Computed values

Calculations on Al on Si's site in 3C-SiC (F-43m) (in its lowest form at each charge) with HSE06 (remark: not checked against measurements) yield a lowest principal value of the force dipole tensor at defect charge q = 0 (positive when it dilates the crystal) of 0.8 eV, a second-largest principal component of the elastic dipole tensor for charge state 0 (positive if the defect expands the lattice) of 7.7 eV and an elastic dipole tensor, max. principal value (q = 0, > 0 for expansion) of 7.7 eV. Calculations on a titanium-for-hafnium substitution in baddeleyite-type HfO₂ (most stable geometry for each charge state) with DD-r²SCAN (remark: the supercell may bias an open shell's anisotropy; not checked against measurements) yield a lowest principal value of the defect elastic dipole, q = -1, Fermi energy at the valence-band maximum (expansion positive) of -5.2 eV, an elastic dipole tensor, middle principal component, q = -1, E_F at VBM, positive if the defect expands the lattice of -2.6 eV and a maximum principal elastic dipole, charge -1, E_F − E_VBM = 0 (positive for expansion) of 1.7 eV. Calculations on a phosphorus-for-nitrogen substitution in w-AlN (most stable geometry for each charge state) with r2SCAN (remark: not checked against measurements) yield a lowest principal value of the defect elastic dipole, q = +2, Fermi energy at the valence-band maximum (expansion positive) of 4.5 eV, an elastic dipole tensor, middle principal component, q = +2, E_F at VBM, positive if the defect expands the lattice of 18.5 eV and a maximum principal elastic dipole, charge +2, E_F − E_VBM = 0 (positive for expansion) of 32.3 eV. With HSEsol, we obtain for an antimony-for-gallium substitution in wurtzite GaN (P6₃mc) (most stable geometry for each charge state) (remark: not checked against measurements) a lowest principal value of the defect elastic dipole, q = +1, Fermi energy at the valence-band maximum (expansion positive) of 11.9 eV, an elastic dipole tensor, middle principal component, q = +1, E_F at VBM, positive if the defect expands the lattice of 13.2 eV and a maximum principal elastic dipole, charge +1, E_F − E_VBM = 0 (positive for expansion) of 13.2 eV. Calculations on a vacancy–fluorine defect pair (V_Al–F_O) in θ-Al₂O₃ (most stable geometry for each charge state) with HSE06 (remark: the supercell may bias an open shell's anisotropy; not checked against measurements) yield a lowest principal value of the force dipole tensor at defect charge q = 0 (positive when it dilates the crystal) of -10.8 eV, a second-largest principal component of the elastic dipole tensor for charge state 0 (positive if the defect expands the lattice) of 1.0 eV and an elastic dipole tensor, max. principal value (q = 0, > 0 for expansion) of 4.8 eV.